r2SCAN meta-GGA predicts that SrZn2P2 [P-3m1] has an effective mass of conduction electrons within the a–b plane of 0.25 m₀ and an effective electron mass in the c direction of 1.5 m₀.

r2SCAN+U predicts that Na2CaMnAl2(PO4)2(OH)2F4 [#2] has an electron mass in a direction 4° away from the perpendicular to the b–c plane of 0.49 m₀, an effective electron mass at 3° to the [01−1] direction of 0.52 m₀ and an effective electron mass at 3° to the [011] direction of 0.53 m₀.

r2SCAN+U+rVV10 gives Na2CaMnCl6 [#146] an effective mass of conduction electrons within the a–b plane of 19 m₀ and an effective electron mass in the c direction of 18 m₀.

r2SCAN+U predicts that Bi2ZnMnO6 [P4mm] has an effective mass of conduction electrons within the a–b plane of 3.8 m₀ and an effective electron mass in the c direction of 0.54 m₀.

r2SCAN meta-GGA predicts that Dy3CuSiS7 [#173] has an effective mass of conduction electrons within the a–b plane of 0.88 m₀ and an effective electron mass in the c direction of 0.70 m₀.

r2SCAN+U+rVV10 gives Hg3VSe2F6 [#12] an electron m* (∥ b) of 7.0 m₀, an effective electron mass at 24° to the [101] direction of 8.2 m₀ and an effective electron mass at 25° to the [10−1] direction of 18 m₀.

r2SCAN+rVV10 predicts that Sn2BrCl3 [#12] has an electron m* (∥ b) of 0.40 m₀, an effective electron mass at 23° to the [101] direction of 0.57 m₀ and an effective mass of electrons in the [10−1] direction of 0.72 m₀.

r2SCAN meta-GGA gives LiZnPS4 [#82] an effective mass of conduction electrons within the a–b plane of 1.9 m₀ and an effective electron mass in the c direction of 0.75 m₀.

r2SCAN+rVV10 gives Sr2PaScSb4 [P2/m] an effective electron mass at 4° to the [101] direction of 0.33 m₀, an electron m* (∥ b) of 0.41 m₀ and an effective electron mass at 6° to the [10−1] direction of 1.8 m₀.

r2SCAN meta-GGA predicts that K2BaCr2O8 [#166] has an effective mass of conduction electrons within the a–b plane of 4.9 m₀ and an effective electron mass in the c direction of 4.3 m₀.

r2SCAN meta-GGA predicts that Rb2GdYO4 [#164] has an effective mass of conduction electrons within the a–b plane of 0.68 m₀ and an effective electron mass in the c direction of 0.96 m₀.

r2SCAN+rVV10 gives K3Na2I3Br2 [#139] an effective mass of conduction electrons within the a–b plane of 0.40 m₀ and an effective electron mass in the c direction of 0.44 m₀.

r2SCAN meta-GGA gives NaLi6SbO6 [#166] an effective mass of conduction electrons within the a–b plane of 0.46 m₀ and an effective electron mass in the c direction of 0.58 m₀.

r2SCAN+rVV10 predicts that C8H24N7Ta [#12] has an electron effective mass at 17° from c* of 17 m₀.

r2SCAN+rVV10 predicts that K2HgBr4 [#55] has an effective electron mass in the c direction of 0.44 m₀, an electron m* (∥ b) of 0.46 m₀ and an electron effective mass along the a axis of 0.69 m₀.

r2SCAN+rVV10 predicts that Ca(N2H4)2(BH4)2 [#12] has an effective electron mass at 13° to the [10−1] direction of 0.50 m₀, an effective electron mass at 29° to the [101] direction of 1.1 m₀ and an electron m* (∥ b) of 1.9 m₀.

r2SCAN+rVV10 predicts that C12H28N2O4Pd [#2] has an electron effective mass me* (2° off the b-axis) of 8.1 m₀.

r2SCAN meta-GGA gives Li2TlCuCl4 [#63] an electron effective mass along the a axis of 0.39 m₀, an effective electron mass in the c direction of 1.5 m₀ and an electron m* (∥ b) of 6.2 m₀.

r2SCAN+rVV10 predicts that Rb3Mg2Br7 [#65] has an electron effective mass along the a axis of 0.33 m₀, an effective electron mass in the c direction of 0.34 m₀ and an electron m* (∥ b) of 0.75 m₀.

r2SCAN meta-GGA predicts that KTaSi3O9 [#188] has an effective mass of conduction electrons within the a–b plane of 41 m₀ and an effective electron mass in the c direction of 1.2 m₀.

r2SCAN+rVV10 gives Cs4AuI3 [#65] an effective electron mass in the c direction of 0.61 m₀, an electron effective mass along the a axis of 1.3 m₀ and an electron m* (∥ b) of 2.7 m₀.

r2SCAN meta-GGA gives Na6Sr3P4S16 [#160] an effective mass of conduction electrons within the a–b plane of 3.0 m₀ and an effective electron mass in the c direction of 0.81 m₀.

r2SCAN+rVV10 gives C9H9Cl3 [P-1] an electron effective mass me* (3° off the b-axis) of 1.6 m₀, an electron effective mass at 18° from c* of 2.5 m₀ and an electron mass in a direction 4° away from the perpendicular to the b–c plane of 7.7 m₀.

r2SCAN meta-GGA gives InAl2F9 [#150] an effective mass of conduction electrons within the a–b plane of 0.73 m₀ and an effective electron mass in the c direction of 0.81 m₀.

r2SCAN+rVV10 gives LiY4BiS8 [#160] an effective mass of conduction electrons within the a–b plane of 0.64 m₀ and an effective electron mass in the c direction of 0.87 m₀.

r2SCAN+rVV10 predicts that RbAgUTe3 [Cmcm] has an effective electron mass in the c direction of 1.6 m₀, an electron effective mass along the a axis of 1.8 m₀ and an electron m* (∥ b) of 42 m₀.

r2SCAN+U predicts that NaMgUBr6 [#163] has an effective mass of conduction electrons within the a–b plane of 2.8 m₀ and an effective electron mass in the c direction of 40 m₀.

r2SCAN meta-GGA gives Li4NpS5 [I4/m] an effective mass of conduction electrons within the a–b plane of 7.2 m₀ and an effective electron mass in the c direction of 1.4 m₀.

r2SCAN+rVV10 predicts that Ba2CdBiSb [#36] has an electron m* (∥ b) of 0.15 m₀, an effective electron mass in the c direction of 0.17 m₀ and an electron effective mass along the a axis of 0.23 m₀.

r2SCAN meta-GGA predicts that TlY2PuO8 [#65] has an electron effective mass along the a axis of 25 m₀, an effective electron mass in the c direction of 33 m₀ and an electron m* (∥ b) of 42 m₀.

r2SCAN meta-GGA gives CuZrNS [#166] an effective mass of conduction electrons within the a–b plane of 0.56 m₀ and an effective electron mass in the c direction of 9.2 m₀.

r2SCAN+rVV10 predicts that Rb3Y2PuSe6 [#12] has an electron m* (∥ b) of 6.7 m₀ and an effective mass mn* for electrons 8° away from the a axis of 31 m₀.